| formula | space group | theory | density of electronic states at εF [per eV per atom] |
|---|---|---|---|
| Pt9PdFe2 | No. 123 | r2SCAN | 0.73 |